Simulation summary

According to DFT (r2SCAN), CaBi2SnO6 [R3] has a gap slope with pressure of -3.2 meV/GPa, a computed gap slope with log volume of 0.24 eV, a computed least direct gap slope with log volume of 0.31 eV and a hydrostatic bulk modulus of 72.4 GPa.

According to r²SCAN+rVV10, AlNSBr$_3$ [P2$_1$/c, No. 14] has a gap slope with pressure of -28.7 meV/GPa, a computed gap slope with log volume of 0.36 eV, a computed least direct gap slope with log volume of 0.46 eV and a hydrostatic bulk modulus of 12.5 GPa.

According to DFT (r2SCAN), Ca9O2F14 [P-3] has a gap slope with pressure of 37.5 meV/GPa, a computed gap slope with log volume of -3.04 eV, a computed least direct gap slope with log volume of -3.04 eV and a hydrostatic bulk modulus of 81.0 GPa.

At the r²SCAN+rVV10 level, HfS$_3$ [P2$_1$/m, No. 11] shows a gap slope with pressure of -28.9 meV/GPa, a computed gap slope with log volume of 1.14 eV and a hydrostatic bulk modulus of 39.5 GPa.

At the DFT (r2SCAN) level, AlGa$_2$N$_3$ [Imm2, No. 44] shows a gap slope with pressure of 36.2 meV/GPa, a computed gap slope with log volume of -7.29 eV, a computed least direct gap slope with log volume of -7.29 eV and a hydrostatic bulk modulus of 201 GPa.

According to DFT (r2SCAN), Na2PdH4 [I4/mmm] has a gap slope with pressure of -34.1 meV/GPa, a computed gap slope with log volume of 0.81 eV, a computed least direct gap slope with log volume of -0.10 eV and a hydrostatic bulk modulus of 23.6 GPa.

At the r²SCAN+rVV10 level, CaGeSe$_2$ [Pm, No. 6] shows a gap slope with pressure of -50.5 meV/GPa, a computed gap slope with log volume of 2.17 eV, a computed least direct gap slope with log volume of 2.14 eV and a hydrostatic bulk modulus of 43.0 GPa.

According to r²SCAN+rVV10, K3NbSe4 [Pnma] has a gap slope with pressure of -25.0 meV/GPa, a computed gap slope with log volume of 0.47 eV, a computed least direct gap slope with log volume of 0.47 eV and a hydrostatic bulk modulus of 18.9 GPa.

According to r²SCAN+U, ZrV2F8 [C2/m] has a gap slope with pressure of -7.8 meV/GPa, a computed gap slope with log volume of 0.48 eV, a log moment slope with log volume of 0.08 and a hydrostatic bulk modulus of 61.3 GPa.

At the DFT (r2SCAN) level, CrScY$_2$S$_6$ [P2$_1$/c, No. 14] shows a gap slope with pressure of -1.7 meV/GPa, a computed gap slope with log volume of 0.14 eV, a computed least direct gap slope with log volume of 0.14 eV, a log moment slope with log volume of 0.29 and a hydrostatic bulk modulus of 84.5 GPa.

According to DFT (r2SCAN), Al$_2$GaAs$_3$ [Cc, No. 9] has a gap slope with pressure of -20.7 meV/GPa, a computed gap slope with log volume of 1.55 eV and a hydrostatic bulk modulus of 74.9 GPa.

At the r²SCAN+rVV10 level, MgZnTe2 [I-42d] shows a gap slope with pressure of 110 meV/GPa, a computed gap slope with log volume of -4.94 eV, a computed least direct gap slope with log volume of -4.94 eV and a hydrostatic bulk modulus of 44.8 GPa.

According to r²SCAN+U, MoWCa$_2$O$_6$ [P2$_1$/c, No. 14] has a gap slope with pressure of -7.7 meV/GPa, a computed gap slope with log volume of 1.35 eV, a computed least direct gap slope with log volume of 1.55 eV, a log moment slope with log volume of 0.29 and a hydrostatic bulk modulus of 175 GPa.

At the r²SCAN+U level, VFeSbO$_6$ [P4$_2$nm, No. 102] shows a gap slope with pressure of 2.2 meV/GPa, a computed gap slope with log volume of -0.49 eV, a computed least direct gap slope with log volume of -0.49 eV, a log moment slope with log volume of 0.17 and a hydrostatic bulk modulus of 224 GPa.

At the r²SCAN+rVV10 level, InGa4S7 [Pmn21] shows a gap slope with pressure of -31.9 meV/GPa, a computed gap slope with log volume of 0.88 eV, a computed least direct gap slope with log volume of 0.56 eV, a log moment slope with log volume of 0.23 and a hydrostatic bulk modulus of 27.6 GPa.

At the DFT (r2SCAN) level, alpha-SnF$_2$ [C2/c, No. 15] shows a gap slope with pressure of -61.5 meV/GPa, a computed gap slope with log volume of 1.03 eV, a computed least direct gap slope with log volume of 1.03 eV and a hydrostatic bulk modulus of 16.8 GPa. Measurements on it find a bulk modulus of 17.19 GPa (monoclinic, single crystal, 293 K, adiabatic, Hill average of single-crystal constants, ultrasonic pulse).

At the r²SCAN+rVV10 level, C$_8$H$_{34}$Al$_2$N$_6$O$_{16}$P$_4$ [P$\bar{1}$, No. 2] shows a gap slope with pressure of 142 meV/GPa, a computed gap slope with log volume of -4.67 eV, a computed least direct gap slope with log volume of -4.66 eV and a hydrostatic bulk modulus of 33.0 GPa.

According to r²SCAN+rVV10, Bi$_4$Y$_2$S$_9$ [P$\bar{3}$c1, No. 165] has a gap slope with pressure of -9.4 meV/GPa, a computed gap slope with log volume of 0.65 eV, a computed least direct gap slope with log volume of 0.65 eV and a hydrostatic bulk modulus of 68.8 GPa.

According to r²SCAN+rVV10, Ag2MgSnSe4 [I-42m] has a gap slope with pressure of 23.0 meV/GPa, a computed gap slope with log volume of -1.20 eV, a computed least direct gap slope with log volume of -1.20 eV and a hydrostatic bulk modulus of 52.1 GPa.

According to DFT (r2SCAN), Li$_2$AlO$_4$B [P2$_1$/c, No. 14] has a gap slope with pressure of 83.7 meV/GPa, a computed gap slope with log volume of -5.29 eV, a computed least direct gap slope with log volume of -4.97 eV and a hydrostatic bulk modulus of 63.2 GPa.

At the DFT (r2SCAN) level, K2MgH4 [I4/mmm] shows a gap slope with pressure of 91.5 meV/GPa, a computed gap slope with log volume of -2.23 eV, a computed least direct gap slope with log volume of -1.27 eV and a hydrostatic bulk modulus of 24.3 GPa.

According to r²SCAN+rVV10, Al$_2$PbI$_2$Br$_6$ [C2/m, No. 12] has a gap slope with pressure of -111 meV/GPa, a computed gap slope with log volume of 1.03 eV, a computed least direct gap slope with log volume of 0.37 eV and a hydrostatic bulk modulus of 9.3 GPa.

At the DFT (r2SCAN) level, NbInMg$_2$O$_6$ [R3, No. 146] shows a gap slope with pressure of 14.3 meV/GPa, a computed gap slope with log volume of -2.34 eV, a computed least direct gap slope with log volume of -2.58 eV and a hydrostatic bulk modulus of 164 GPa.

According to r²SCAN+rVV10, ScInSe2 [R-3m] has a gap slope with pressure of -114 meV/GPa, a computed gap slope with log volume of 5.46 eV, a computed least direct gap slope with log volume of 3.45 eV and a hydrostatic bulk modulus of 47.9 GPa.

According to DFT (r2SCAN), PdAg$_5$F$_8$ [I$\bar{4}$, No. 82] has a gap slope with pressure of 3.1 meV/GPa, a computed gap slope with log volume of -0.20 eV, a computed least direct gap slope with log volume of -0.34 eV, a log moment slope with log volume of 0.03 and a hydrostatic bulk modulus of 64.0 GPa.

According to r²SCAN+rVV10, MnBa$_2$P$_2$ [Ibam, No. 72] has a gap slope with pressure of -47.4 meV/GPa, a computed gap slope with log volume of 2.16 eV, a computed least direct gap slope with log volume of 2.20 eV, a log moment slope with log volume of 0.28 and a hydrostatic bulk modulus of 45.5 GPa.

At the DFT (r2SCAN) level, TiSiO$_4$ [F$\bar{4}$3m, No. 216] shows a gap slope with pressure of 51.3 meV/GPa, a computed gap slope with log volume of -6.24 eV, a computed least direct gap slope with log volume of -6.65 eV and a hydrostatic bulk modulus of 122 GPa.

At the r²SCAN+rVV10 level, CsBiCl14 [P1] shows a gap slope with pressure of -72.1 meV/GPa, a computed gap slope with log volume of 0.57 eV, a computed least direct gap slope with log volume of 0.32 eV and a hydrostatic bulk modulus of 7.9 GPa.

According to DFT (r2SCAN), YBa$_2$O$_3$F [P4/nmm, No. 129] has a gap slope with pressure of -5.8 meV/GPa, a computed gap slope with log volume of 0.49 eV, a computed least direct gap slope with log volume of 0.51 eV and a hydrostatic bulk modulus of 84.3 GPa.

At the r²SCAN+rVV10 level, BiLiO$_2$ [Ibam, No. 72] shows a gap slope with pressure of -47.4 meV/GPa, a computed gap slope with log volume of 2.59 eV, a computed least direct gap slope with log volume of 2.28 eV and a hydrostatic bulk modulus of 54.6 GPa.

According to DFT (r2SCAN), Ca3GeO [Pnma] has a gap slope with pressure of -37.7 meV/GPa, a computed gap slope with log volume of 2.36 eV, a computed least direct gap slope with log volume of 2.36 eV and a hydrostatic bulk modulus of 62.8 GPa.

At the DFT (r2SCAN) level, CrMg$_3$N$_4$ [Pmn2$_1$, No. 31] shows a gap slope with pressure of 14.4 meV/GPa, a computed gap slope with log volume of -1.93 eV, a computed least direct gap slope with log volume of -1.40 eV and a hydrostatic bulk modulus of 134 GPa.